DFT results

substitutional W on Ti sites at the (011) twin boundary of C54-TiSi2, substituting on the most open Ti site, one solute atom per 1.13 nm², with a the shortest axis and c the longest by r²SCAN (remark: not checked against measurements) → segregation energy from a substitutional site in bulk TiSi2 (negative if bound) 0.28 eV